Task: estimate the HSE result for Heusler FeCo2In [Fm-3m].
Answer: density of states within about 0.2 eV of the Fermi level 0.504 states/eV per atom, spin polarisation near the Fermi level -55.22 % and largest spin moment on one atom 3.349 μB